Calculated properties

| Crystal | Functional | Remark | Result |
|---|---|---|---|
| Fm-3m SrCl2(111) on R3m ZrCl2(0001) | r2SCAN+rVV10 | - | W_sep 0.169 J/m^2; minimum distance across the interface d_min 3.31 Å; interface dipole 0.217 eV |
| Fm-3m SrF2(110) on P-4m2 AlInAs2(112) [zincblende (110)], fit 2 | r2SCAN+rVV10 | - | W_sep 0.923 J/m^2; minimum distance across the interface d_min 1.77 Å; interface dipole -2.42 eV |
| F-43m InAs(110) on C2221 BaNb2O6(010) | r2SCAN+rVV10 | - | W_sep 0.784 J/m^2; minimum distance across the interface d_min 2.16 Å; interface dipole 0.419 eV |
| P63mc GaN(10-10) on P-31m SrSb2O6(11-20), fit 3 | r2SCAN+rVV10 | - | W_sep 2.20 J/m^2; minimum distance across the interface d_min 1.85 Å; interface dipole -0.219 eV |
| Fm-3m CaO(100) on R-3m RbTmO2(0001) | r2SCAN+rVV10 | - | W_sep 0.164 J/m^2; minimum distance across the interface d_min 3.58 Å; interface dipole 0.198 eV |
| film of hexagonal Co(0001) on AlSb(110) | r2SCAN+rVV10 | this method failed a lab check: work of separation | W_sep 2.04 J/m^2 |
| I4/mmm Pt2Si(101) on Fm-3m CaO(100) | r2SCAN+rVV10 | this method failed a lab check: work of separation | W_sep 1.10 J/m^2 |
| Fm-3m TiN(100) on Fm-3m CsF(100), fit 2 | r2SCAN+rVV10 | this method failed a lab check: work of separation | W_sep 0.373 J/m^2 |
| film of cubic CuI(100) on AuBr(001) | r2SCAN+rVV10 | - | W_sep 0.220 J/m^2; minimum distance across the interface d_min 2.67 Å; interface dipole 1.24 eV |
| film of orthorhombic SrZrO3(001) on CaZrO3(001), coincidence cell 3 | r2SCAN+rVV10 | - | W_sep 2.97 J/m^2; minimum distance across the interface d_min 2.09 Å; interface dipole 0.147 eV |
| Pmmn Ag3Sn(021) on Pmmn CuTe(001) | r2SCAN+rVV10 | - | W_sep 0.575 J/m^2; minimum distance across the interface d_min 2.85 Å; work function difference (film minus the substrate) -0.265 eV |
| film of TiSb2(112) on AlN(0001)B, coincidence cell 4 | r2SCAN+rVV10 | this method failed a lab check: work of separation | W_sep 1.99 J/m^2 |
| Os(0001) on Mo2N(001) (anti-anatase structure) | r2SCAN+rVV10 | - | W_sep 4.27 J/m^2; effective work of adhesion min(W_sep, 2γ_metal) 4.27 J/m^2; Young–Dupré contact angle 80.2 deg; interface distance d_int 2.20 Å |
| film of Mg(0001) on BaNb7O9(001) | r2SCAN+rVV10 | - | W_sep 1.05 J/m^2; minimum distance across the interface d_min 2.11 Å; work function difference (film minus the substrate) 0.806 eV |
| film of KCl(110) on Gd2O3(110) | r2SCAN+rVV10 | - | W_sep 0.548 J/m^2; minimum distance across the interface d_min 2.48 Å; interface dipole -0.0448 eV |
| film of MgCl2(0001) on cubic GaN(110) | r2SCAN+rVV10 | - | W_sep 0.278 J/m^2; minimum distance across the interface d_min 3.07 Å; interface dipole -0.355 eV |
| film of SrO(100) on Ca4P2O(001) | r2SCAN+rVV10 | - | W_sep 0.696 J/m^2; minimum distance across the interface d_min 2.34 Å; interface dipole -1.61 eV |
| film of MnSb(10-10) on BaZrO3(100), coincidence cell 2 | r2SCAN+rVV10 | this method failed a lab check: work of separation | W_sep 0.471 J/m^2 |
| film of SrHfO3(010) on hexagonal CuAlO2(10-10) | r2SCAN+rVV10 | - | W_sep 1.08 J/m^2; minimum distance across the interface d_min 1.92 Å; interface dipole -0.656 eV |
| P-3m1 TiTe2(0001) on Im-3m W(111) | r2SCAN+rVV10 | - | W_sep 1.84 J/m^2; minimum distance across the interface d_min 2.60 Å; work function difference (film minus the substrate) 0.835 eV |
| film of Pt3Ge(101) on MgO2H2(0001) | r2SCAN+rVV10 | this method failed a lab check: work of separation | W_sep 0.484 J/m^2 |
| film of CaF2(111) on ZnV2O6(001) | r2SCAN+rVV10 | - | W_sep 0.724 J/m^2; minimum distance across the interface d_min 2.05 Å; interface dipole -0.733 eV |
| film of AlN(10-10) on monoclinic BiVO4(11-1), coincidence cell 4 | r2SCAN+rVV10 | - | W_sep 1.64 J/m^2; minimum distance across the interface d_min 1.81 Å; interface dipole 0.689 eV |
| P4/nmm WO3(001) on Fm-3m Cs2SnCl6(100) | r2SCAN+rVV10 | - | W_sep 0.132 J/m^2; minimum distance across the interface d_min 3.12 Å; interface dipole 0.740 eV |